Simulation summary

According to B3LYP-D4/C-PCM with 12 explicit outer waters, [Ru(NH$_{2}$OH)$_{2}$(H$_{2}$O)$_{4}$]2+ (solvent: water) (octahedral, singlet, ligand bound by 2 amine N, protonated at O on N ×2; ligand, in any protonation state: hydroxylamine) has a mean length of the Ru–N bonds to the ligand's amine donors of 2.072 angstrom, a mean Ru–O(water) bond distance of 2.170 angstrom, a number of hydrogen bonds donated to outer-sphere water molecules of 10 and a number of H-bonds accepted by the solute from the outer waters of 5.
At the B3LYP-D4/C-PCM with 12 explicit outer waters level, [Ru(CH$_{5}$N)(H$_{2}$O)$_{5}$]³⁺ dissolved in water (octahedral, doublet, ligand bound by 1 amine N; ligand, in any protonation state: methylamine) shows a mean length of the Ru–N bonds to the ligand's amine donors of 2.088 angstrom, a mean Ru–O(water) bond distance of 2.069 angstrom, a number of hydrogen bonds donated to outer-sphere water molecules of 11 and a number of H-bonds accepted by the solute from the outer waters of 2.
At the B3LYP-D4/C-PCM with 12 explicit outer waters level, aqueous [Ru(C2H8N2)(H2O)4]³⁺ (octahedral, doublet, ligand bound by 2 amine N; ligand, in any protonation state: ethylenediamine) shows a mean length of the Ru–N bonds to the ligand's amine donors of 2.083 angstrom, a mean Ru–O(water) bond distance of 2.069 angstrom, a number of hydrogen bonds donated to outer-sphere water molecules of 10 and a number of H-bonds accepted by the solute from the outer waters of 1.